Computed values

At the ωB97M-V/SMD//B3LYP-D4 with no outer waters level, aqueous [Te(C6H4O2)(OH)2] (seesaw, singlet, ligand bound by 2 phenolic O; ligand, in any protonation state: catecholate) shows a lowest Wiberg bond order from Te to the ligand's phenolic O of 0.50, a highest Wiberg bond order from Te to the ligand's phenolic O of 0.66, a lowest Wiberg bond order from Te to hydroxide of 0.66 and a highest Wiberg bond order from Te to hydroxide of 0.74.